Calculated properties

amorphous InGaZnO4, O atom (bonded to 1 In, 1 Ga and 1 Zn; 3.65 Å from the defect) at interstitial H (charge -1; as H on metal; nearest metals Ga at 1.7 Å, Zn at 1.7 Å, Zn at 2.8 Å, Ga at 3.1 Å and Zn at 3.2 Å) / r²SCAN (remark: not checked against measurements; a learned potential made the glass; usually not the lowest form at this charge; without the cell's charged background, about 0.2 eV higher per unit of positive charge; with the core hole its sign may differ) / O 1s XPS binding energy shift (initial-state approximation) referenced to the mean of all O sites in the defect-free film -0.41 eV / initial-state O 1s core-level binding energy shift relative to the same atom in the defect-free structure 0.02 eV